RPBE run on Ge₅S₂Te₃ (Cm) finished: theoretical largest eigenvalue gap in the neighborhood of the Fermi level = 0.446 eV, theoretical gap between the highest occupied and lowest unoccupied levels = 0.446 eV
DFT-LDA run on Mg₂CdZnS₄ (R3m) finished: theoretical largest eigenvalue gap in the neighborhood of the Fermi level = 1.637 eV, theoretical gap between the highest occupied and lowest unoccupied levels = 1.637 eV
GGA-PBEsol run on tetragonal silver gallium sulfide, Se incorporated on the S sublattice (Se_S), 1-in-16 replacement finished: theoretical largest eigenvalue gap in the neighborhood of the Fermi level = 0.887 eV, theoretical gap between the highest occupied and lowest unoccupied levels = 0.887 eV; vs observed: undoped AgGaS2 (chalcopyrite, I-42d): band gap = 2.7 eV (298 K)
MS2 run on Ge₃Si₃N₈ (R3), neutral N-site vacancy (V_N) (next to 3 Ge), 28-atom host supercell finished: theoretical largest eigenvalue gap in the neighborhood of the Fermi level = 1.585 eV, theoretical gap between the highest occupied and lowest unoccupied levels = 0.000 eV